LDA predicts that Ga3InP2Sb2 (P-4m2) has a calculated bandgap of 0.00 eV.

TM predicts that Al8Co2Fe (Immm) (remark: not the ground state; doubtful: it includes the strain energy of another functional's geometry) has an enthalpy of formation of -0.31 eV per atom.

rVV10 gives a sheet of SnGeSe4 (C2/c) (2 layers) an E_vac − E_CBM of 5.84 eV.

rev-vdW-DF2 predicts that a neutral S-on-Se antisite (site 5 of 5) in Hf5S3Se5Te2 (P3m1) (supercell of 45 atoms) has a near-Fermi-level density of states (DOS, window half-width ≈ 0.4 eV) of 0.231 states/eV per atom.

LDA predicts that O3TiZn (Cmc2_1) has a reciprocal of the direction-averaged inverse hole effective mass of 1.812 m₀.

HSE gives a (110)-oriented surface of Ba2O7V2 (C2/m) (18.5 Å thin film) an E_vac − E_CBM of 1.61 eV.

GGA-PBEsol gives a (10-10)-oriented surface of Ga4IrRh2Sr (R-3m) (4.8 Å thin film) (remark: doubtful: the cells may differ in a second way, such as a distortion that only some of them made, so their differences needn't come from the stated change) a surface formation energy of 1.52 J/m².

HSE gives F incorporated on the C sublattice in CHfN2Nb2 (I4mm) (1 out of 5) (remark: doubtful) a ΔE_sub of -0.93 eV.

GGA-PBEsol gives a (010)-oriented surface of MoPt2-type Pt2W (7.9 Å thin film) an E_vac − EF of 5.27 eV.

HSE gives Cu2HfS3 (C2/m) a calculated direct gap Eg,dir of 1.622 eV.

GGA-PBEsol predicts that the (010) surface of Si2CGe (Cm) (6.6 Å film) has an E_vac − E_CBM of 4.46 eV.

vdW-DF-cx gives Ge incorporated on the C sublattice (next to 4 W) in C4SiTiW2 (P3m1) (1 out of 16) (remark: doubtful: the average over energy may be far from the value at the Fermi level itself, and can even change the other way) a near-Fermi-level density of states (DOS, window half-width ≈ 0.4 eV) of 0.469 states/eV per atom.